Rb3FeO3 (C2/m) was studied in DFT-r2SCAN, where its quadrupole splitting of ⁵⁷Fe equals 1.34 mm/s.